DFT results

r²SCAN+rVV10//rev-vdW-DF2 run on SiH3F* decomposition to SiH2F* + H* on the Si termination of C49-TiSi2(021) in the a < c < b cell setting (remark: the same calculation in rev-vdW-DF2 missed its lab check) finished: ETS − EIS, with the adsorbed reactant as initial state = 0.15 eV, transition-state energy relative to the gas-phase reactant = -0.23 eV